* amorphous HfO2 with 6.7 OH per nm², reaction O-H* + InMe3 → O-InMe2* + CH4 (InMe3 = trimethylindium) at a full inhibitor layer of (dimethylamino)trimethylsilane (bound by SiMe3(NMe2) + H* → SiC3H9* + C2H7N; 2.5 per nm²), 1.19 nm² cell: r2SCAN+rVV10 (remark: one patch of a glass that a learned potential made) atoms-in-molecules (AIM) charge of the reacting H atom at the transition state 0.48 e, atoms-in-molecules (AIM) charge of the reacting In atom at the transition state 1.39 e, atoms-in-molecules (AIM) charge of the reacting C atom at the transition state -0.46 e